DFT-PBEsol predicts that Fe$_{3}$Ir$_{2}$Ni$_{5}$ in P3m1 has a near-Fermi-level density of states (DOS, window half-width ≈ 0.2 eV) of 1.336 states/eV per atom, a spin polarization near the Fermi level of -15.74 % and a highest spin magnetic moment among all atomic sites of 2.532 Bohr magnetons. vdW-DF gives Cs$_{3}$NbO$_{4}$ in Imm2 (+1.5% biaxial strain in the (001) plane) a strain energy of 1.574 meV per atom and an average in-plane normal stress (+ tensile, − compressive) of 0.583 GPa. PET-OMat-S (machine-learned potential) gives AgBi$_{6}$Co in R$\bar{3}$ (on the lattice of CoAgSn6) a c$_{44}$ of 21.24 GPa, a Poisson's ratio (Voigt–Reuss–Hill average) of 0.445, an aggregate compressional wave velocity V$_{P}$ of 3.062 km/s, a speed of sound (shear waves, polycrystal) of 0.963 km/s and a Debye temperature from elastic constants of 112.0 K. DFT-HSE06 predicts that BiInO$_{8}$Ta$_{2}$ in I$\bar{4}$ (on the lattice of InBiV2O8) has a mean nearest-neighbor separation of 1.927 Å and an avg. NN distance at the Ta site (4 neighbors) of 1.867 Å. DFT-r2SCAN predicts that GeSc$_{6}$Se$_{2}$Te$_{3}$ in C2/m has a near-Fermi-level density of states (DOS, window half-width ≈ 0.4 eV) of 0.517 states/eV per atom, a G$_{VRH}$ of 46.34 GPa, a VRH Young's modulus of 114.9 GPa, a Poisson's ratio (Voigt–Reuss–Hill average) of 0.240, an aggregate compressional wave velocity V$_{P}$ of 5.051 km/s and a speed of sound (shear waves, polycrystal) of 2.956 km/s. DFT-PBEsol gives Nb$_{3}$Ni$_{4}$ in I4/mmm (+0.75% biaxial strain in the (110) plane) a calculated VBM–CBM gap of 0.00 eV. SCAN gives BCIn$_{2}$Ir$_{2}$Rh$_{4}$ in I4/mmm a near-Fermi-level density of states (DOS, window half-width ≈ 0.2 eV) of 0.499 states/eV per atom. DFT-HSE06 gives KPtH3 in P63/mmc a calculated VBM–CBM gap of 0.00 eV.